Calculated properties

Sc₂BiSbTe₆, sheet; r²SCAN (remark: doubtful); CBM depth below vacuum: 4.77 eV
Hf₂MnIr [P4/mmm], Ni on the Ir site (Ni_Ir), sublattice concentration 1/8; PBEsol; substitution energy E_sub: 0.93 eV
Y2Se3 [Fddd]; HISS; calculated direct band gap: 2.598 eV
HfTi₃CrC₅ [R3m]; r²SCAN (remark: doubtful: a missing or small moment may come from starting with too little spin, or none); density of states within about 0.4 eV of the Fermi energy: 0.362 states/eV per atom
SrZn₂Al₅ [Immm], (100) surface, 10.4-Å-thick slab; HSE06; calculated Eg: 0.00 eV
V₃C [Pmmn], (100) surface, 10.4-Å-thick slab; TM; density of states within about 0.2 eV of the Fermi energy: 1.095 states/eV per atom
C15 NbCo₂, Zr on the Co site (Zr_Co), 25% Zr substitution; PBEsol+DMFT; long-time d-shell moment in the paramagnet (maximum over sites): 0.222 μB; maximum instantaneous local moment of a d shell: 1.772 μB
LaZn₂In [Pmma], (001) surface, 15.3-Å-thick slab; GAM; density of states within about 0.2 eV of the Fermi energy: 0.556 states/eV per atom
VCrFeSi [F-43m], (110) surface, 8.0-Å-thick slab; PBEsol; density of states within about 0.2 eV of the Fermi energy: 0.778 states/eV per atom; spin polarisation in the vicinity of the Fermi level: -26.30 %; maximum spin magnetic moment on a single atom: 2.142 μB
ZrHgS₂ [R-3m]; PBEsol (remark: doubtful: it relaxed to a cell whose proportions differ from the given one's by over 8%); elastic constant C44: 4.97 GPa; polycrystalline Poisson's ratio ν (Hill average): 0.233
La₂Cu₃Al [P6₃/mmc], (10-10) surface, 14.4-Å-thick slab; vdW-DF3-opt1; density of states within about 0.2 eV of the Fermi energy: 0.620 states/eV per atom
CaAg2ZnF8 [C2/m], (010) surface, 6.9 Å film; PBEsol; CBM depth below vacuum: 7.59 eV